Computed values

Zr3Mn3Sn2 (P-6m2) / PBE / ΔHf: -0.01 eV atom⁻¹